Calculated properties

Crystal, Space group, Functional, DOS at EF with SOC [per eV per atom]
Ba2SrBiN, P4/mmm, r2SCAN+rVV10, 0.03